DFT results

Calculations on nitrogen substituting for oxygen in amorphous indium gallium zinc oxide (In:Ga:Zn = 5:1:6) (on a fourfold-coordinated O site with In neighbors at 1.99, 2.19, 2.20 and 2.24 Å in the defect-free host) with HISS (remark: a learned potential made the glass; not checked against measurements, and a related check on crystals missed; one site in one model) yield a (+/-) transition level below the conduction band of 1.42 eV and a (+/-) transition level above the valence band of 1.53 eV.
Calculations on the etch step (*O)2Si(CH3)2 + HF(g) + HF(g) → (*O)SiF(CH3)2 + *OH + HF(g) (HF breaking the Si-O back bond, with a second HF as the proton's relay) on amorphous SiO2 surface bearing 4.1 Si-CH3 groups per square nanometer (at the silicon atom that originally has 1.64 and 1.65 Å Si-O bonds and 1.84 and 1.85 Å Si-C bonds, losing the 1.65 Å bond, 1.45 nm² per cell) with r2SCAN+rVV10 (remark: may include the release of crowding strain; one patch of a glass that a learned potential made; one site of one small amorphous model) yield a zero-point contribution to ΔE_rxn from separated reactants to separated products of 0.06 eV.
With ωB97M-V//ωB97X-D3(BJ), we obtain for gaseous PI (name: phosphorus monoiodide) a contribution of phosphorus 3p atomic orbitals to the molecular orbital holding the excess electron in the relaxed anion of 90 %, a contribution of iodine 5p atomic orbitals to the molecular orbital holding the excess electron in the relaxed anion of 9 % and a r_rms of the extra electron's orbital in the relaxed anion of 1.8 Å.
Calculations on the reaction HfI4 → HfI3* + I* on clean Ru(0001) surface (lateral cell area 1.01 nm², under 10 Pa of gas) with transition-state theory on rev-vdW-DF2//r2SCAN+rVV10 (remark: this method missed its lab check on sticking probabilities; other bonds change too; the product can fall back, so it assumes a further step that takes 1 s) yield a log₁₀ of the net reaction rate per surface site (s⁻¹) at 150 °C, side reactions ignored of 0.4, a log₁₀ of the net reaction rate per surface site (s⁻¹) at 250 °C, side reactions ignored of 0.2, a log₁₀ of the net reaction rate per surface site (s⁻¹) at 350 °C, side reactions ignored of 0.1 and a log₁₀ of the net reaction rate per surface site (s⁻¹) at 450 °C, side reactions ignored of 0.1.
Calculations on a surface W atom (bonded to 10 W, and to C of the adsorbate; level with the adsorbate-free surface's top heavy atom) beside intact adsorbed EtCOOH on clean W(110) surface (surface coverage 0.88 nm⁻²) with r2SCAN on r2SCAN+rVV10 geometries yield a net Bader charge of the tungsten atom in the ground state of 0.23 e and a Bader charge on W in the core-hole state, including the charge of the hole of -0.35 e.
With r2SCAN+rVV10//rev-vdW-DF2, we obtain for CH2CH on N/Ti-terminated TiN(100) (remark: the same calculation in rev-vdW-DF2 missed its lab check) a reaction energy of formation from gaseous CH4 and gaseous H2 of 2.78 eV.
With DD-PBE0 on HSE06 geometries, we obtain for the V_{Si}–Ga_{Si} center in elemental silicon (charge state -1, S = 1, approximately C_3v symmetry) (remark: such values missed their lab check; not corrected for spin contamination) a spin-spin dipolar zero-field splitting parameter D of 693 MHz and an unsigned ZFS E value (electron spin dipolar term only) of 0.00 MHz.
Calculations on dissociative electron attachment to gas-phase GeCl3(OSiH3) yielding GeCl2(OSiH3)⁻ + Cl with ωB97M-V//ωB97X-D3(BJ) (remark: not checked against measurements) yield a 0 K thermochemical threshold energy of 0.08 eV.
With RPBE//r2SCAN+rVV10, we obtain for the reaction HfCp(NMe2)3 → Hf(C5H5)(NMe2)2* + NMe2* (dissociative adsorption) on bare monoclinic HfO2(-111) (1.31 nm² supercell) (remark: r2SCAN+rVV10 missed its lab check on barriers; a higher saddle may lie on the way; a more strongly bound state lies off this path; the saddle covers only a later part of the step; the saddle may be that of another motion) an activation energy from the adsorbed state of 0.10 eV and an effective energy barrier (largest climb from any state to any later state on the path) of 1.15 eV.
With r2SCAN with HSE06 band edges, we obtain for Ni_{i} in rutile (titania) (chemical potentials referenced to the elemental phases) (remark: a lower state may be missing; not checked against measurements) a formation energy ΔEf with the Fermi level at the center of the bandgap of -0.57 eV and a lowest-formation-energy charge state at midgap of 2 e.
With optB88-vdW//rev-vdW-DF2, we obtain for cyclo[CH2CH2CH2CH2CH]* → cyclo[CH2CH2CH2CHCH]* + H* on the Si-terminated (10-12) surface of NbSi2 (remark: not checked against measurements) a ΔEr (each adsorbed species calculated separately) of 0.23 eV.
Calculations on an isolated neutral Zn–Te atom pair (lowest electronic state located, positive if the negative end points away from Te) with scalar-relativistic r2SCAN yield a dipole moment at a separation of 1.3 Å of -1.07 D, a dipole moment at a separation of 1.4 Å of -1.53 D, a dipole moment at a separation of 1.5 Å of -1.94 D, a dipole moment at a separation of 1.6 Å of -2.30 D, a dipole moment at a separation of 1.8 Å of -2.95 D and a dipole moment at a separation of 2 Å of -3.49 D.